Computed values

Zn8S4Se3Te (Pm) by Stillinger-Weber (force field) => K0 81 GPa
Nb3VSe4Te4 (P3m1, No. 156) by PBE+D3(BJ) => DOS near EF (about ±0.4 eV) 0.716 states/eV per atom, near-EF spin polarization -3.53 %, maximum site-projected spin moment 0.794 μ_B
Hg3Zn3S5Se (P3m1, No. 156), Zn-site B (site 3 of 3), on 1 of 9 sublattice sites by SevenNet-l3i5 (machine-learned potential) => energy of substitution 2.28 eV
Ba2TaSnO6 (Fm-3m, No. 225) by PBEsol => vt (polycrystal) 3.009 km s⁻¹, elastic Debye temperature θD 406.1 K
ZnCl2 (Pna21), (100) surface, 6.4 Å film by RPBE => E_vac − E_CBM 2.54 eV
SnSi5 (Fmm2, No. 42), Si-site Ge (site 6 of 7), on 1 of 30 sublattice sites by PBE => energy of substitution 0.00 eV
(010) In2GaAl2As5 surface (Cm, No. 8), t_film = 6.2 Å by LDA => E_vac − E_CBM 4.93 eV
TiGaAl (I-4m2, No. 119), Al-site Sn (next to 8 Al and 4 Ti), on 1 of 8 sublattice sites by LDA => DOS near EF (about ±0.4 eV) 0.484 states/eV per atom
TiAu2 (I4/mmm, No. 139) by r2SCAN+rVV10 => DOS near EF (about ±0.4 eV) 0.511 states/eV per atom, near-EF spin polarization 43.37 %, maximum site-projected spin moment 0.442 μ_B
Th2Cu, (101)-oriented film, ~9 Å thick, outermost Cu replaced by Au by PBEsol => work function φ 3.43 eV
stannous sulfide, 2D slab by PBEsol => calculated band gap Eg 1.27 eV
ordered Mg0.75Zn0.25O (P2/m, No. 10) by LAK => calculated maximum gap around the Fermi energy 3.922 eV, calculated E_LUMO − E_HOMO 3.922 eV